Within r2SCAN+rVV10, a vacuum-separated ZrO₂ (011) slab containing 4 cation planes and constructed from the non-centrosymmetric orthorhombic structure (space group Pca2_1) (polar c axis, 38 Å² surface cell with 3 H₂O adsorbed per face and 1 H⁺ moved from the P+ face to the P− face) (remark: not checked against measurements; some molecules are loosely bound and turn easily; sensitive to the arrangement of H) is found to have a vacuum-level shift on going from the negatively to the positively polarised face of 0.03 eV.
a vacuum-separated HfO₂ (101) slab containing 8 cation planes and constructed from the non-centrosymmetric orthorhombic structure (space group Pca2_1) (polar c axis, 36 Å² surface cell with 1 H₂O adsorbed per face and 1 H⁺ moved from the P+ face to the P− face) was studied in r2SCAN on r2SCAN+rVV10 geometries (remark: not checked against measurements; sensitive to the arrangement of H), where its vacuum-level shift on going from the negatively to the positively polarised face equals -0.27 eV.
a vacuum-separated Hf₀.₅Zr₀.₅O₂ (101) slab containing 8 cation planes and constructed from the non-centrosymmetric orthorhombic structure (space group Pca2_1) (polar axis: c, ordering: alternate Hf and Zr planes, adsorbate loading per face: 4 H₂O per 37 Å²) was studied in r2SCAN on r2SCAN+rVV10 geometries (remark: not checked against measurements; it may have no barrier to the lower form; some molecules are loosely bound and turn easily; sensitive to the arrangement of H; only metastable), where its vacuum-level shift on going from the negatively to the positively polarised face equals -2.25 eV.